Simulation summary

At the r²SCAN level, orthorhombic SrAg$_5$Bi$_3$ [Cmcm] shows an energy of formation of -0.11 eV/atom.

According to r²SCAN, cubic LiGa$_6$As$_9$ [F-43m] has a density of 4.99 g/cm³, an energy above competing phases of 113 meV/atom, a cohesive energy of 3.08 eV/atom and a states at Fermi level of 0.20 per eV per atom.

According to GGA-PBEsol, VPd5Se [P4/mmm] has a net moment of 0.24 μB/atom.

According to r2SCAN+rVV10, triclinic KNiC$_{13}$NF$_4$(001) [P1] has a surface energy of 0.17 J/m2.

According to r2SCAN+rVV10, monoclinic As$_2$Se$_3$(40-1) [C2/m] has a surface energy of 0.28 J/m2.

According to r²SCAN, orthorhombic YZr$_2$NbO$_8$ [Fmm2] has a density of 5.76 g/cm³ and a cohesive energy of 7.29 eV/atom.

At the HSE level, orthorhombic Hf$_2$GeN$_4$ [Pmma] shows a volume of 12.2 Å³/atom.

At the r²SCAN level, Ba6AuScHf2Ti2O18 [I4/mmm] shows a computed band gap of 1.45 eV.

At the r²SCAN level, cubic V$_3$Zn$_2$N [P4$_1$32] shows an energy of formation of -0.65 eV/atom.

According to r²SCAN, Hf2Ta4Co6Si [R-3m] has a net moment of 0.00 μB/atom.

According to r2SCAN+rVV10, Cu5TeS4 [R-3m] has a volume of 17.9 Å³/atom.

According to r2SCAN0, cubic CsPO$_3$ [P2$_1$3] has a volume of 20.3 Å³/atom.